Simulation summary

Calculations on NaLiZnSiSe4 (Pc, monoclinic) with PET-OMat-S (machine-learned potential) yield an enthalpy of formation of -0.81 eV/atom.
With PBEsol, we obtain for MgSm3Y2 (P4/mmm) a mean density of states in a window of roughly ±0.2 eV centred on E_F of 5.019 states/eV per atom, a spin polarization near the Fermi level of 74.20 % and a largest on-site spin moment of 5.909 μB.
Calculations on Ge2Si (P-3m1) (-0.75% biaxial strain in the (0001) plane) with PBEsol yield a strain energy of 1.457 meV/atom and a half-trace of the in-plane stress tensor (compression negative) of -1.444 GPa.
With r2SCAN, we obtain for ordered Sn0.375Ge0.625 (Cm, monoclinic) an atomic volume of 27.3 Å3/atom.
With PBEsol, we obtain for ordered BeZnS0.5Te1.5 (P-4m2, tetragonal) (remark: doubtful) a static k value of 11.0.
Calculations on ordered W1.5Mo0.5AlC (P3m1, trigonal) with PBEsol yield a lowest zone-center optical phonon frequency (negative if imaginary) of 60.17 1/cm, an e-ph resistivity at 300 K (I ∥ ab) of 21.80 μΩ cm, a phonon-limited electrical resistivity ρ_c at 300 K of 54.95 μΩ cm, a λ_e-ph of 0.594 and an electron MFP at 300 K of 4.303 nm.
Calculations on Zr2MoMg (P4/mmm, tetragonal) with SCAN yield an enthalpy of formation of -0.04 eV/atom.
Calculations on K3MgCdBiO6 (C2) with PBEsol (remark: without LO-TO splitting) yield an ω_max(Γ) of 512 1/cm.
Calculations on CsLaTe2 (R3m, rhombohedral) (uniaxial strain ε = +1.2% along [11-20]) with HSE06 yield a cell length c of 26.98 Å, a theoretical density of 4.970 g cm⁻³, an avg. NN distance r_NN of 3.397 Å, a shortest Cs nearest-neighbour distance of 3.833 Å, a longest Cs–neighbour distance in the first coordination sphere of 3.921 Å and a mean transverse strain ε_trans of -0.325 %.
With PET-MAD-S 1.6 (machine-learned potential), we obtain for ordered Sc2S0.5Se2.5 (C2/m, monoclinic) a lowest zone-center optical phonon frequency (negative if imaginary) of 67.27 1/cm.
With MS-B86bl, we obtain for Si2Ge3C (Imm2, orthorhombic) (under 10 GPa) (remark: doubtful: the cell isn't fully relaxed) an atomic volume of 16.5 Å3/atom.
With r2SCAN, we obtain for wurtzite BP (P63mc) (+1.5% biaxial strain in the (11-20) plane) a lowest zone-center optical phonon frequency (negative if imaginary) of 225.7 1/cm.
With HSE06, we obtain for CdGa2SiO6 (R3, rhombohedral) a calculated electronic band gap of 4.16 eV.
Calculations on ordered Ca2Sb0.5As0.5 (P4/mmm, tetragonal) with r2SCAN yield an enthalpy of formation of -1.02 eV/atom.
With r2SCAN, we obtain for CaLa2Cu (P4mm, tetragonal) an in-plane ρ_0 × λ (⊥ c) of 17.18 10⁻¹⁶ Ω m² and a ρ × λ parallel to the c axis of 24.88 10⁻¹⁶ Ω m².
Calculations on HfO2 (Pmn21) (+1.12% shear strain between [100] and [010]) with PET-OMat-S+D3(BJ) (machine-learned potential) yield a strain energy of 0.381 meV/atom and a shear stress of 0.991 GPa.